We ran DFT (PBE) on GaAlAsSb (space group R3m) (+0.8% biaxial strain in the (0001) plane) and found that its E_strain is 1.128 meV per atom and its avg. in-plane stress (+ = tension) is 0.888 GPa.

When macedonite (lead titanate) ((001) biaxial strain, ε∥ = +2%, ε⊥ = 0) is calculated with DFT (PBEsol), the E_strain is 9.672 meV per atom and the avg. in-plane stress (+ = tension) is 6.254 GPa.

When N3Nb2Si (space group P-3m1, no. 164) (biaxially strained by -1.2% in the (0001) plane) is calculated with SevenNet-l3i5 (machine-learned potential), the E_strain is 5.442 meV per atom and the avg. in-plane stress (+ = tension) is -7.397 GPa.

We ran PET-OMat-S (machine-learned potential) on rock-salt niobium carbide (space group Fm-3m, no. 225) (biaxially strained by +1.5% in the (001) plane) and found that its E_strain is 9.772 meV per atom and its avg. in-plane stress (+ = tension) is 8.824 GPa.